First-principles data

UCuPb₂S₅ in Cmc2₁, #36 was studied in DFT (r2SCAN), where its atomic volume equals 23.9 A^3/atom. Within DFT (r2SCAN), RhSi₄ in P3₁21, #152 is found to have an atomic volume of 15.2 A^3/atom. Within r2SCAN+U, Mn₄CaO₆ in P2₁, #4 is found to have a nearest-neighbour bond length d(Mn–O) of 1.86 Å and a nearest-neighbour bond length d(Ca–O) of 2.26 Å. C₉H₁₄F₅PSe in P1̄, #2 was studied in r2SCAN+rVV10, where its calculated band gap Eg equals 3.12 eV. Am₃AlNiS₇ in P6₃, #173 was studied in DFT (r2SCAN), where its EFG tensor eigenvalue Vzz for Ni equals 1.44 ×10²¹ V/m², its ηQ(Ni) equals 0.00, its modulus of the nickel nuclear quadrupole coupling e²Qq/h equals 5.63 MHz, its Ni NQR frequency ν_NQR (highest line) equals 2.82 MHz, its EFG tensor eigenvalue Vzz for Al equals 0.24 ×10²¹ V/m² and its ηQ(Al) equals 0.00. Zn₃CaRb₄F₁₂ in Im3̄m, #229 was studied in DFT (r2SCAN), where its m*_DOS (electrons) equals 0.51 m0, its CB effective density of states at 300 K equals 9.1e+18 cm^-3, its energy of the next conduction band above the lowest one equals 2.76 eV, its effective hole mass equals 1.5 m0, its hole DOS effective mass equals 1.4 m0 and its 300 K effective density of valence-band states NV equals 4.3e+19 cm^-3. Sn-119 Mossbauer data on Sn₃AgSr₂ in Fmmm, #69 was studied in DFT (r2SCAN), where its site-averaged isomer shift δIS (CaSnO₃ or SnO₂ reference) equals 1.89 mm/s. Within DFT (r2SCAN), SnAu₂Mg₂ in P4/mbm, #127 is found to have an atomic volume of 19.5 A^3/atom. Within r2SCAN+rVV10, SrLiSeCl in R3̄m, #166 is found to have an atomic volume of 25.4 A^3/atom. Within DFT (r2SCAN), LaMgCd2 in Fm-3m is found to have a formation energy per atom of -0.38 eV atom⁻¹. Within DFT (r2SCAN), Ru₃Y₃Ge₂Si in P6̄2m, #189 is found to have a ρλ product along the least favorable axis of 206 ×10⁻¹⁶ Ω m². Sn₃Yb₅ in I4/mcm, #140 was studied in DFT (r2SCAN), where its magnetization M equals 0.02 μB/atom. Within DFT (r2SCAN), Zn₄LaSr in Pmmm, #47 is found to have a real part of the relative permittivity at 633 nm of -9.1 and an imaginary part of the dielectric function at 633 nm of 8.7. Within DFT (r2SCAN), CaNiSb in I41md is found to have a nearest-neighbour bond length d(Ni–Sb) of 2.47 Å and a nearest-neighbour bond length d(Ca–Ni) of 3.26 Å. Ga₉RbCs₂ in I4̄m2, #119 was studied in DFT (r2SCAN), where its m*_DOS (electrons) equals 0.48 m0, its CB effective density of states at 300 K equals 8.2e+18 cm^-3, its energy of the next conduction band above the lowest one equals 0.56 eV, its effective hole mass equals 0.23 m0, its hole DOS effective mass equals 1.7 m0 and its 300 K effective density of valence-band states NV equals 5.6e+19 cm^-3. C₃₂H₂₈MnO₁₀ in P1̄, #2 was studied in hybrid DFT (HSE06), where its calculated band gap Eg equals 2.71 eV.